Simulation summary

Task: estimate the DFT-r2SCAN result for intermetallic CsPbSn (I-42m).
Answer: crystal density 5.25 g/cm^3, signed distance to the hull of all other phases (positive above) 118 meV atom⁻¹ and E_coh per atom 2.45 eV/atom